First-principles data

When ZrAu5Ag2 (I4/mmm, No. 139) is calculated with MACE-MPA-0 (machine-learned potential), the shear modulus (VRH average) is 23.89 GPa, the Hill-averaged Young's modulus is 66.76 GPa, the elastic constant C11 is 129.6 GPa, the elastic constant C12 is 84.60 GPa, the elastic constant C13 is 106.6 GPa and the elastic constant C33 is 134.5 GPa.
When MnZn2 (P4/mmm, No. 123) is calculated with PET-OMat-S (machine-learned potential) (remark: not the ground state), the shear modulus (VRH average) is 29.29 GPa, the Hill-averaged Young's modulus is 76.05 GPa, the elastic constant C11 is 121.1 GPa, the elastic constant C12 is -5.95 GPa, the elastic constant C13 is 58.99 GPa and the elastic constant C33 is 146.8 GPa.
When La2Ir4GeSi3 (P-4m2, No. 115) is calculated with PET-OMat-S (machine-learned potential), the shear modulus (VRH average) is 61.99 GPa, the Hill-averaged Young's modulus is 164.5 GPa, the elastic constant C11 is 226.2 GPa, the elastic constant C12 is 121.2 GPa, the elastic constant C13 is 122.0 GPa and the elastic constant C33 is 242.8 GPa.
We ran MACE-MPA-0 (machine-learned potential) on NbMnAl (P63/mmc, No. 194) and found that its shear modulus (VRH average) is 44.69 GPa, its Hill-averaged Young's modulus is 120.4 GPa, its elastic constant C11 is 194.1 GPa, its elastic constant C12 is 98.67 GPa, its elastic constant C13 is 89.63 GPa and its elastic constant C33 is 241.3 GPa.
When Cd3Hg5S4Se4 (P3m1, No. 156) is calculated with MACE-MPA-0 (machine-learned potential), the shear modulus (VRH average) is 13.47 GPa, the Hill-averaged Young's modulus is 36.56 GPa, the elastic constant C11 is 61.22 GPa, the elastic constant C12 is 36.09 GPa, the elastic constant C13 is 28.92 GPa and the elastic constant C33 is 74.66 GPa.
When SrY4Se5 (R-3m, No. 166) is calculated with PET-OMAD-S (machine-learned potential), the shear modulus (VRH average) is 30.58 GPa, the Hill-averaged Young's modulus is 80.49 GPa, the elastic constant C11 is 112.8 GPa, the elastic constant C12 is 44.18 GPa, the elastic constant C13 is 61.03 GPa and the elastic constant C33 is 98.14 GPa.
We ran PBEsol on InGaN2 (P3m1, No. 156) and found that its shear modulus (VRH average) is 70.27 GPa, its Hill-averaged Young's modulus is 183.0 GPa, its elastic constant C11 is 249.2 GPa, its elastic constant C12 is 105.9 GPa and its elastic constant C13 is 93.28 GPa.
We ran PBEsol on CrPtF6 (P-1, No. 2) (with the lattice vectors of CuPtF6) and found that its shear modulus (VRH average) is 26.44 GPa, its Hill-averaged Young's modulus is 65.61 GPa, its Poisson's ratio (Hill) is 0.241, its vL (polycrystal) is 3.564 km s⁻¹, its polycrystalline transverse sound velocity is 2.083 km s⁻¹ and its Debye temperature (elastic) is 298.0 K.
We ran MACE-MPA-0 (machine-learned potential) on CsRb2TcO4 (I-42m) and found that its shear modulus (VRH average) is 6.13 GPa, its Hill-averaged Young's modulus is 16.90 GPa, its elastic constant C11 is 51.98 GPa, its elastic constant C12 is 17.38 GPa, its elastic constant C13 is 18.34 GPa and its elastic constant C33 is 20.65 GPa.
When Ba4Cu2S5O (C2/m) is calculated with SevenNet-0 (machine-learned potential), the shear modulus (VRH average) is 20.27 GPa, the Hill-averaged Young's modulus is 52.20 GPa, the Poisson's ratio (Hill) is 0.288, the vL (polycrystal) is 3.867 km s⁻¹, the polycrystalline transverse sound velocity is 2.111 km s⁻¹ and the Debye temperature (elastic) is 236.8 K.
We ran r2SCAN on RbNa2Li3P2 (R-3m, No. 166) and found that its shear modulus (VRH average) is 13.48 GPa, its Hill-averaged Young's modulus is 33.74 GPa, its elastic constant C11 is 32.27 GPa, its elastic constant C12 is 15.23 GPa and its elastic constant C13 is 15.15 GPa.
When Al3CoNi (P3m1, No. 156) (with the lattice vectors of Al3NiPt) is calculated with PET-OMat-S (machine-learned potential), the shear modulus (VRH average) is 61.87 GPa, the Hill-averaged Young's modulus is 150.1 GPa, the elastic constant C11 is 165.6 GPa, the elastic constant C12 is 52.58 GPa, the elastic constant C13 is 40.75 GPa and the elastic constant C33 is 184.4 GPa.
When Al2SeS (P21/m, No. 11) is calculated with PET-OMAD-S+D3(BJ) (machine-learned potential), the shear modulus (VRH average) is 17.85 GPa, the Hill-averaged Young's modulus is 46.28 GPa and the Poisson's ratio (Hill) is 0.297.
When In4GaN5 (I-4m2, No. 119) is calculated with PBEsol, the shear modulus (VRH average) is 59.27 GPa, the Hill-averaged Young's modulus is 156.2 GPa, the elastic constant C11 is 241.6 GPa, the elastic constant C12 is 64.37 GPa, the elastic constant C13 is 121.3 GPa and the elastic constant C33 is 189.1 GPa.
We ran r2SCAN on AgYTe2 (I-42d, No. 122) and found that its shear modulus (VRH average) is 5.54 GPa, its Hill-averaged Young's modulus is 15.84 GPa, its elastic constant C11 is 41.21 GPa, its elastic constant C12 is 33.36 GPa and its elastic constant C13 is 35.98 GPa.
When zirconium disulfide (P63mc, No. 186) is calculated with r2SCAN+D3(BJ), the shear modulus (VRH average) is 22.64 GPa, the Hill-averaged Young's modulus is 56.53 GPa, the elastic constant C11 is 141.5 GPa, the elastic constant C12 is 28.90 GPa and the elastic constant C13 is 9.42 GPa.
We ran SevenNet-l3i5 (machine-learned potential) on Sr4Ga6O12S (I-43m) and found that its shear modulus (VRH average) is 22.32 GPa, its Hill-averaged Young's modulus is 61.09 GPa, its elastic constant C11 is 99.22 GPa, its elastic constant C12 is 66.56 GPa, its elastic constant C44 is 27.51 GPa and its Poisson's ratio (Hill) is 0.368.
When Fe5Co2Ni (R3m, No. 160) is calculated with PET-OMat-S (machine-learned potential), the shear modulus (VRH average) is 74.15 GPa, the Hill-averaged Young's modulus is 194.6 GPa, the elastic constant C11 is 304.4 GPa, the elastic constant C12 is 125.0 GPa, the elastic constant C13 is 91.16 GPa and the elastic constant C33 is 333.5 GPa.
When NbMoTi6 (P4/mmm, No. 123) is calculated with r2SCAN (remark: doubtful: the cell is unstable against strain in DFT), the shear modulus (VRH average) is 19.00 GPa, the Hill-averaged Young's modulus is 54.47 GPa, the elastic constant C11 is 145.7 GPa, the elastic constant C12 is 142.9 GPa, the elastic constant C13 is 109.5 GPa and the elastic constant C33 is 212.1 GPa.
When Ti2PtAl3 (Cmmm, No. 65) is calculated with PET-OMat-S (machine-learned potential), the shear modulus (VRH average) is 69.06 GPa, the Hill-averaged Young's modulus is 175.6 GPa, the Poisson's ratio (Hill) is 0.272, the vL (polycrystal) is 5.771 km s⁻¹, the polycrystalline transverse sound velocity is 3.232 km s⁻¹ and the Debye temperature (elastic) is 429.0 K.
We ran MACE-MPA-0 (machine-learned potential) on Y4AgZn (P4/mmm) and found that its shear modulus (VRH average) is 24.83 GPa, its Hill-averaged Young's modulus is 63.77 GPa, its elastic constant C11 is 80.62 GPa, its elastic constant C12 is 30.10 GPa, its elastic constant C13 is 38.47 GPa and its elastic constant C33 is 68.18 GPa.
When CoRuNi2Si4 (P4mm) is calculated with PET-OMat-S (machine-learned potential), the shear modulus (VRH average) is 66.92 GPa, the Hill-averaged Young's modulus is 179.8 GPa, the Poisson's ratio (Hill) is 0.344, the vL (polycrystal) is 6.449 km s⁻¹, the polycrystalline transverse sound velocity is 3.148 km s⁻¹ and the Debye temperature (elastic) is 460.1 K.
When Cu3SbS4 (P-43m, No. 215) is calculated with PET-MAD-S 1.6 (machine-learned potential), the shear modulus (VRH average) is 11.64 GPa, the Hill-averaged Young's modulus is 28.29 GPa, the elastic constant C11 is 30.12 GPa, the elastic constant C12 is 9.81 GPa, the elastic constant C44 is 12.75 GPa and the Poisson's ratio (Hill) is 0.216.
When Al5PSb4 (I-4, No. 82) (3 GPa) is calculated with PBEsol, the shear modulus (VRH average) is 31.31 GPa, the Hill-averaged Young's modulus is 82.02 GPa, the elastic constant C11 is 107.0 GPa, the elastic constant C12 is 50.67 GPa and the elastic constant C13 is 57.82 GPa.
We ran PBEsol on MgCdZnHgSe4 (Pmm2, No. 25) and found that its shear modulus (VRH average) is 17.00 GPa, its Hill-averaged Young's modulus is 46.14 GPa, its Poisson's ratio (Hill) is 0.357, its vL (polycrystal) is 3.669 km s⁻¹ and its polycrystalline transverse sound velocity is 1.732 km s⁻¹.
We ran MACE-MPA-0 (machine-learned potential) on In4SnSb2Se (I-42m, No. 121) and found that its shear modulus (VRH average) is 15.36 GPa, its Hill-averaged Young's modulus is 40.85 GPa, its elastic constant C11 is 52.99 GPa, its elastic constant C12 is 34.07 GPa, its elastic constant C13 is 33.02 GPa and its elastic constant C33 is 52.97 GPa.
We ran SOGGA on In2Al4As5Bi (P3m1, No. 156) and found that its shear modulus (VRH average) is 27.92 GPa, its Hill-averaged Young's modulus is 72.66 GPa, its elastic constant C11 is 100.3 GPa, its elastic constant C12 is 46.03 GPa, its elastic constant C13 is 33.88 GPa and its elastic constant C33 is 120.2 GPa.
We ran PET-MAD-S 1.6+D3(BJ) (machine-learned potential) on Ge3Si3N8 (C2, No. 5) and found that its shear modulus (VRH average) is 133.1 GPa, its Hill-averaged Young's modulus is 338.3 GPa, its Poisson's ratio (Hill) is 0.271, its Vickers hardness HV from an empirical formula is 20.10 GPa, its vL (polycrystal) is 9.405 km s⁻¹ and its polycrystalline transverse sound velocity is 5.273 km s⁻¹.
When Sn4H6Cl10Si4 (P-1, No. 2) is calculated with rVV10, the shear modulus (VRH average) is 4.80 GPa, the Hill-averaged Young's modulus is 12.10 GPa and the Poisson's ratio (Hill) is 0.261.
When BaCuSO6 (P312, No. 149) is calculated with MACE-MPA-0 (machine-learned potential), the shear modulus (VRH average) is 33.61 GPa, the Hill-averaged Young's modulus is 89.16 GPa, the elastic constant C11 is 152.8 GPa, the elastic constant C12 is 66.16 GPa, the elastic constant C13 is 51.22 GPa and the elastic constant C33 is 132.6 GPa.
We ran PET-OMAD-S (machine-learned potential) on CsGeBiCl6 (P312, No. 149) and found that its shear modulus (VRH average) is 4.05 GPa, its Hill-averaged Young's modulus is 10.94 GPa, its elastic constant C11 is 22.67 GPa, its elastic constant C12 is 14.10 GPa, its elastic constant C13 is 9.33 GPa and its elastic constant C33 is 11.52 GPa.
We ran PET-OMat-S (machine-learned potential) on V9Ir (C2/m) and found that its shear modulus (VRH average) is 52.29 GPa, its Hill-averaged Young's modulus is 144.1 GPa, its Poisson's ratio (Hill) is 0.378, its vL (polycrystal) is 5.751 km s⁻¹, its polycrystalline transverse sound velocity is 2.550 km s⁻¹ and its Debye temperature (elastic) is 360.4 K.